Calculated properties

Compound; Symmetry; Case; Method; Remark; Result
Al16Co15Ti; Fm-3m; -; BEEF-vdW; -; "density of states within about 0.4 eV of the Fermi energy 0.554 states/eV per atom; spin polarization P close to the Fermi level 19.43 %; largest on-site spin moment 0.347 Bohr magnetons"
Cs2TcBr4I2; I4/mmm; neutral I vacancy, 36-atom cell; HSE06; doubtful: the run may have ended in a false, metastable or unconverged electronic or spin state; density of states within about 0.4 eV of the Fermi energy 0.469 states/eV per atom